Simulation summary

[PBEsol] diffusion of the pair of substitutional S and a vacancy on Ni sites along the coincidence interface of NiAl(110) with Ta-terminated WC-type TaN(0001), matched at 13:20 surface cells, rotated by 16.1°, TaN strained by 1.5% and -0.6% (remark: the same calculation in r2SCAN missed its lab check; an idealized interface; a path might leave an antisite behind; a lower path may exist): Em along [001] = 3.75 eV, Em along [1-10] = 3.75 eV, excess migration barrier over bulk for the easiest direction = 1.06 eV, migration barrier in the easiest direction minus the bulk's, plus the segregation energy = -1.36 eV
[RPBE//r2SCAN+rVV10] pristine monoclinic ZrO2(-111), reaction Zr(CF3COO)2* + CF3COOH(g) → Zr(CF3COO)3* + H* (on O) at a top Zr atom (originally bonded to 6 O), 1.33 nm² cell (remark: not checked against measurements; a state may be metastable): ligand uptake energy (negative = exothermic) = -0.48 eV
[HSE06] monoclinic HfO2 in P21/c, Lu on Hf's site next to interstitial Cu, charge -1, spin 1/2, about C1 symmetry, nucleus: O with 4 Hf at 2.11 to 2.30 Å, 2.87 Å from the atom with the most spin (remark: this charge is never the stable one): ¹⁷O hyperfine coupling (Axx + Ayy + Azz)/3 = -15.9 MHz, ¹⁷O dipolar hyperfine coupling T (A∥ = a_iso + 2T) = -7.70 MHz, quadrupolar coupling constant χ of oxygen-17 = -0.49 MHz, η_EFG = 0.40, atomic spin population (Voronoi partitioning) = 0.068 electrons, integrated s spin density inside the atomic PAW sphere = 0.002 electrons
[HSE06] zinc-blende InP, vacancy–Si defect pair (V_In–Si_In), charge -1, spin 1/2, about C1 symmetry, nucleus: P with 4 In at 2.56 to 2.60 Å, 4.05 Å from the atom with the most spin (remark: the isotropic part lacks core polarization): weakest principal phosphorus-31 hyperfine coupling = 20.4 MHz, ³¹P principal hyperfine coupling constant (intermediate in magnitude) = 21.2 MHz, ³¹P principal hyperfine coupling constant (largest in magnitude) = 65.8 MHz
[LC-ωPBE-D3(BJ)/SMD//B3LYP-D4] wet-etch step in which aqueous OH⁻ breaks the Sc-O bond of the Sc2O3 cluster model ScCl2(H2O)-OSc(OH)2(H2O), 3 further explicit waters, etchant at 1 mol/L, hydrolysis (remark: this method missed its lab check; the change with temperature is unreliable; the metal has fewer neighbors than in many solids, so may react far more easily than its film; the metal may hold too few waters; ωB97M-V's barriers on metals are below measured ones; forms with a further bridge, which can be much lower, were left out): log10 of the pseudo-first-order Eyring rate constant per bond in s⁻¹ at 80 °C and 1 mol/L etchant = 5.2
[PBEsol] bare Mo(110), band of the symmetric Mo-F stretch of F bonded to three Mo (one mode per cell) at the reacting site before the step F* + SiF3* → SiF4 (earlier: SiF4 dissociates at its bond to F), 1.1 nm² cell (remark: not checked against measurements): infrared intensity per cell for polarization perpendicular to the surface = 0.0 km/mol
[RPBE-D3//r2SCAN+rVV10] SF6 adsorbed on Si0.5Ge0.5(100) with OH on the Si and H on the Ge of each dimer, on alternate sides of the row, coverage 0.82 per nm², intact (remark: not checked against measurements; one random arrangement of the alloy; at best metastable, as a reacted form is lower in r2SCAN+rVV10): ΔE_ads (negative means binding) = -0.18 eV
[r²SCAN] amorphous indium gallium zinc oxide with an atomic ratio of In:Ga:Zn = 2:1:3, In atom (bonded to 6 O; 3.63 Å from the defect) at two interstitial H from a split H2 (charge 0; as one H on metal and a hydroxyl; the metals nearest to either H are Zn at 1.7 Å, Zn at 1.8 Å, Zn at 2.2 Å, In at 2.6 Å and In at 2.8 Å) (remark: not checked against measurements; a learned potential made the glass; with the core hole its sign may differ): In 1s XPS binding energy shift (initial-state approximation) referenced to the mean of all In sites in the defect-free film = -0.02 eV, initial-state In 1s core-level binding energy shift relative to the same atom in the defect-free structure = 0.13 eV
[HSE06] Ge-I, F–S defect pair (F_i–S_Ge), at the measured lattice, charge +1, C3v symmetry (remark: the cell may be too small): bond length r(F–Ge) at the defect centre (64-site cell, one-point Brillouin-zone sampling) = 1.887 Å, average S–Ge bond length (3 bonds of the defect S, 64-site supercell, single k-point) = 2.444 Å
[HSE06+D3(BJ)] H interstitial near the amorphous HfO2/monolayer WS2 interface, 0.4 Å into the monolayer WS2 from interface 1, bonded to 1 O at charge +1, bonded to 1 Hf at charge -1, Fermi level at the VBM of monolayer WS2, against H2 molecules (remark: one site in one model; its depth differs with its charge; not checked against measurements): defect formation energy in charge state -1 = 2.39 eV
[r²SCAN] an O vacancy with added F near the interface of monoclinic HfO2(001) on amorphous SiO2, 6.2 Å into the amorphous SiO2 from interface 1 (remark: one site in one model; not checked against measurements): passivation reaction energy (negative if exothermic) exchanging atoms with F2 molecules (Fermi level at mid-gap of monoclinic HfO2) = -4.37 eV, passivation reaction energy (negative if exothermic) from HF, releasing 1/2 H2 (Fermi level at mid-gap of monoclinic HfO2) = -1.55 eV
[r2SCAN+rVV10] α-cristobalite SiO2(101) with 4.9 single silanols per nm², loss peak (mostly the O-H stretch of weakly hydrogen-bonded OH bonded to Si; the lower in wavenumber of 2 such) in the infrared difference spectrum (after less before, reacting groups only, field normal to the surface, 20 cm-1 line width) of the step O-HfI3* + NH3 → O-HfI2(NH2)* + HI (earlier: HfI4 binds at O-H and loses I as HI), 1.6 nm² cell (remark: not checked against measurements; the product may have lower forms): loss of infrared intensity per cell, expressed as that of a single line of equal height = 120 km/mol